First-principles data

Crystal	Space group	System	Theory	Remark	E_surf [J m-2]	measured
chalcopyrite BeN2Si	#122	(1 1 0) facet, 8.6 Å thick film	rSCAN	doubtful: it includes the strain energy of another functional's geometry	2.66	-
O2Si	#82	(1 1 0) facet, 12.5 Å thick film	PBE+D3(BJ)	doubtful: it includes the strain energy of another functional's geometry	1.63	O2Si (amorphous): mean surface energy 0.259 J/m² (296 K, surface in air, HF solution calorimetry)
ordered Hg0.5Zn0.5Te	#160	(11-20) facet, 9.1 Å thick film	revPBE	doubtful: it includes the strain energy of another functional's geometry	0.06	-
Pt2GeSi	P21/m	(010) surface, 5.5 Å film	GGA-PBE	-	1.23	-